DFT results

We ran PBE on Al₃As₂Sb(11-20) surface [P3m1] (d_slab = 6.2 Å) and found that its electron affinity is 5.02 eV.
When AlBP₂ [Cm] is calculated with LDA, the volume is 15.3 Å³ per atom.